At the HSE06 on r²SCAN geometries level, an O atom (bonded to 2 In, 1 Ga and 1 Zn at 1.85 to 2.38 Å) in InGaZnO4 (amorphous, quench rate = 3 K/ps) (defect-free, quenched sample 2) (remark: such values missed their lab check; a learned potential made the glass; the sign means little, as η is near 1) shows a C_Q (e²qQ/h) of ¹⁷O of 2.85 MHz.